Simulation summary

HSE predicts that Fr2AgGaF6 (Fm-3m) (biaxially strained by +1.5% in the (111) plane, cell otherwise fixed) has a frequency of the lowest Γ-point optical mode (negative values denote imaginary frequencies) of 50.09 cm-1.

GGA-PBEsol gives Zr3TaC (Pm-3m) (on the lattice of Ti3TaC) a frequency of the lowest Γ-point optical mode (negative values denote imaginary frequencies) of 174.5 cm-1.

r²SCAN predicts that chalcopyrite CuBS2 has a frequency of the lowest Γ-point optical mode (negative values denote imaginary frequencies) of 103.8 cm-1, a directionally averaged lattice thermal conductivity κL at 300 K of 11.93 W/m-K, a basal-plane (⊥ c) lattice thermal conductivity at T = 300 K of 11.31 W/m-K, a κL along the c axis at 300 K of 13.18 W/m-K and an average κL at 300 K (isotopically pure) of 12.10 W/m-K.

r²SCAN predicts that SrCuYSe3 (P21/m) has a frequency of the lowest Γ-point optical mode (negative values denote imaginary frequencies) of 52.67 cm-1, a directionally averaged lattice thermal conductivity κL at 300 K of 1.810 W/m-K and an average κL at 300 K (isotopically pure) of 1.822 W/m-K.

MACE-MPA-0 (machine-learned potential) gives Mn3PtN antiperovskite (remark: not the ground state) a frequency of the lowest Γ-point optical mode (negative values denote imaginary frequencies) of 128.3 cm-1.

r2SCAN+D3(BJ) gives SrGeAs2O8 (C2/m) a frequency of the lowest Γ-point optical mode (negative values denote imaginary frequencies) of 36.86 cm-1, a mean high-frequency relative permittivity of 3.134 and an isotropically averaged refractive index n(λ → ∞) of 1.770.

GGA-PBEsol predicts that Ag2Bi2S3Se (C2) (on the lattice of Ag2Tl2S3Se) has a frequency of the lowest Γ-point optical mode (negative values denote imaginary frequencies) of -38.03 cm-1.

PET-OMat-S (machine-learned potential) gives CdMg4Se4Te (Imm2) a frequency of the lowest Γ-point optical mode (negative values denote imaginary frequencies) of 35.84 cm-1.

PET-OMat-S (machine-learned potential) gives Te (P3_121) ([0001], [1-100] shear strain component = +1.5%) a frequency of the lowest Γ-point optical mode (negative values denote imaginary frequencies) of 74.20 cm-1.

GGA-PBEsol predicts that Ba2Zn2AsSbF2 (P4mm) (remark: doubtful: the smearing may have much effect on the result) has a frequency of the lowest Γ-point optical mode (negative values denote imaginary frequencies) of 47.53 cm-1.

GGA-PBEsol predicts that WZ InP (uniaxial strain ∥ [11-20]: -2.4%, transverse dimensions constant) has a frequency of the lowest Γ-point optical mode (negative values denote imaginary frequencies) of 47.52 cm-1.

r²SCAN predicts that GaAlPAs (R3m) (under uniaxial strain of -1% in the [0001] direction) has a frequency of the lowest Γ-point optical mode (negative values denote imaginary frequencies) of 77.69 cm-1.

r²SCAN predicts that Ca2SiGeO6 (Pmc2_1) has a frequency of the lowest Γ-point optical mode (negative values denote imaginary frequencies) of 53.13 cm-1, a mean high-frequency relative permittivity of 3.029 and an isotropically averaged refractive index n(λ → ∞) of 1.740.

SevenNet-0 (machine-learned potential) gives NaBaAgGeSe4 (I-4) a frequency of the lowest Γ-point optical mode (negative values denote imaginary frequencies) of 30.35 cm-1.

GGA-PBEsol predicts that CaNiGeSi2 (I4mm) has a frequency of the lowest Γ-point optical mode (negative values denote imaginary frequencies) of 118.6 cm-1.

r²SCAN gives In2AlAsSb2 (I-4m2) (+1.5% isotropic strain within the (001) plane) a frequency of the lowest Γ-point optical mode (negative values denote imaginary frequencies) of 51.09 cm-1, a directionally averaged lattice thermal conductivity κL at 300 K of 15.09 W/m-K, a basal-plane (⊥ c) lattice thermal conductivity at T = 300 K of 16.95 W/m-K and an average κL at 300 K (isotopically pure) of 15.18 W/m-K.